DFT results

bare Ru(0001) slab, (benzene)(1,3-cyclohexadiene)ruthenium adsorbed on a full inhibitor layer of butanethiol (bound by BuSH → C4H9S* + ½ H2; 5.7 per nm²), less one molecule per cell,, supercell area of 1.57 nm²
functional: r2SCAN+rVV10
minimum molecule–inhibitor H–H distance: 2.15 Å
height of the precursor Ru atom above the topmost heavy atom of the undisturbed layer: 1.6 Å
Bader charge of the adsorbate: 0.01 e

bare Cu(111) slab, tetrakis(dimethylamido)hafnium adsorbed on a full inhibitor layer of methanesulfonic acid (bound by MeSO3H → CH3SO3* + ½ H2; 5.4 per nm²), supercell area of 1.48 nm²
functional: r2SCAN+rVV10
remark: the reference layer relaxed to a lower form
minimum molecule–inhibitor H–H distance: 2.16 Å
height of the precursor Hf atom above the topmost heavy atom of the undisturbed layer: 3.9 Å
Bader charge of the adsorbate: 0.02 e

bare W(110) slab, tetrakis(dimethylamido)molybdenum adsorbed on a full inhibitor layer of acetic acid (bound by AcOH → C2H3O2* + ½ H2; 7.4 per nm²), supercell area of 1.48 nm²
functional: r2SCAN+rVV10
minimum molecule–inhibitor H–H distance: 2.26 Å
height of the precursor Mo atom above the topmost heavy atom of the undisturbed layer: 4.6 Å
Bader charge of the adsorbate: 0.07 e

bare TiN(100), bis(ethylbenzene)molybdenum adsorbed on a full inhibitor layer of aniline (bound by aniline → C6H6N* + ½ H2; 4.5 per nm²), 1.78 nm² cell
functional: r2SCAN+rVV10
minimum molecule–inhibitor H–H distance: 2.08 Å
height of the precursor Mo atom above the topmost heavy atom of the undisturbed layer: 4.0 Å
Bader charge of the adsorbate: 0.22 e

amorphous HfO2 with 6.7 OH per 100 Å² of surface, (cyclopentadienyl)tris(dimethylamido)hafnium adsorbed on a full inhibitor layer of ethanol (bound by EtOH + OH* → C2H5O* + H2O; 5.9 per nm²), supercell area of 1.19 nm²
functional: r2SCAN+rVV10
remark: one patch of a glass that a learned potential made
minimum molecule–inhibitor H–H distance: 2.26 Å
height of the precursor Hf atom above the topmost heavy atom of the undisturbed layer: 1.6 Å
Bader charge of the adsorbate: 0.02 e

bare Co(0001) slab, bis(ethylcyclopentadienyl)ruthenium adsorbed on a full inhibitor layer of butanethiol (bound by BuSH → C4H9S* + ½ H2; 6.1 per nm²), supercell area of 1.47 nm²
functional: r2SCAN+rVV10
minimum molecule–inhibitor H–H distance: 2.26 Å
height of the precursor Ru atom above the topmost heavy atom of the undisturbed layer: 4.0 Å
Bader charge of the adsorbate: 0.00 e

amorphous SiO2 with 4.1 OH per 100 Å² of surface, tetrakis(dimethylamido)titanium adsorbed on a full inhibitor layer of bis(dimethylamino)dimethylsilane (bound by SiMe2(NMe2)2 + H* → SiC4H12N* + C2H7N; 2.1 per nm²), less one molecule per cell,, supercell area of 1.45 nm²
functional: r2SCAN+rVV10
remark: one patch of a glass that a learned potential made; the reference layer relaxed to a lower form; the slab has a lower form
minimum molecule–inhibitor H–H distance: 2.20 Å
height of the precursor Ti atom above the topmost heavy atom of the undisturbed layer: 0.8 Å
Bader charge of the adsorbate: 0.01 e

bare Mo(110), bis(ethylcyclopentadienyl)ruthenium adsorbed on a full inhibitor layer of butanethiol (bound by BuSH → C4H9S* + ½ H2; 5.9 per nm²), less one molecule per cell,, 1.54 nm² cell
functional: r2SCAN+rVV10
minimum molecule–inhibitor H–H distance: 2.26 Å
height of the precursor Ru atom above the topmost heavy atom of the undisturbed layer: 3.6 Å
Bader charge of the adsorbate: 0.01 e

amorphous Al2O3 with 7.2 OH per 100 Å² of surface, tetrakis(dimethylamido)molybdenum adsorbed on a full inhibitor layer of aniline (bound by aniline + OH* → C6H6N* + H2O; 4.5 per nm²), less one molecule per cell,, supercell area of 1.11 nm²
functional: r2SCAN+rVV10
remark: one patch of a glass that a learned potential made; the slab has a lower form
minimum molecule–inhibitor H–H distance: 2.29 Å
height of the precursor Mo atom above the topmost heavy atom of the undisturbed layer: 2.8 Å
Bader charge of the adsorbate: 0.01 e

Cu2O(100) slab with 5.6 bridge-bonded OH per nm² (native Cu oxide model), tetrakis(dimethylamido)hafnium adsorbed on a full inhibitor layer of butylphosphonic acid (bound by BuPO3H2 + OH* → PC4H10O3* + H2O; 5.6 per nm²), less one molecule per cell,, supercell area of 1.43 nm²
functional: r2SCAN+rVV10
remark: the reference layer relaxed to a lower form
minimum molecule–inhibitor H–H distance: 2.10 Å
height of the precursor Hf atom above the topmost heavy atom of the undisturbed layer: 2.3 Å
Bader charge of the adsorbate: 0.02 e

a-Si3N4 slab terminated by NH2 (4.3 nm⁻²) and NH (4.3 nm⁻²), (cyclopentadienyl)tris(dimethylamido)hafnium adsorbed on a full inhibitor layer of pivalic acid (bound by tBuCOOH + NH2* → C5H9O2* + NH3; 3.4 per nm²), less one molecule per cell,, supercell area of 1.16 nm²
functional: r2SCAN+rVV10
remark: one patch of a glass that a learned potential made; the slab has a lower form
minimum molecule–inhibitor H–H distance: 2.07 Å
height of the precursor Hf atom above the topmost heavy atom of the undisturbed layer: 1.8 Å
Bader charge of the adsorbate: 0.01 e

hydroxylated (-111) surface of monoclinic ZrO2, with 4.5 bridging OH groups per nm², bis(ethylcyclopentadienyl)ruthenium adsorbed on a full inhibitor layer of butylphosphonic acid (bound by BuPO3H2 + OH* → PC4H10O3* + H2O; 4.5 per nm²), less one molecule per cell,, supercell area of 1.33 nm²
functional: r2SCAN+rVV10
remark: the reference layer relaxed to a lower form
minimum molecule–inhibitor H–H distance: 2.05 Å
height of the precursor Ru atom above the topmost heavy atom of the undisturbed layer: 0.6 Å
Bader charge of the adsorbate: 0.02 e